Simulation summary

r²SCAN predicts that B4NiRh4Y2 (Fmmm, no. 69) has a reflectivity at 450 nm of 42 %, a reflectivity at 550 nm of 52 %, a reflectivity at 633 nm of 54 % and a reflectivity at 650 nm of 54 %. r²SCAN predicts that AuInMgPt (P4mm, no. 99) has a reflectivity at 450 nm of 62 %, a reflectivity at 550 nm of 73 %, a reflectivity at 633 nm of 70 % and a reflectivity at 650 nm of 70 %.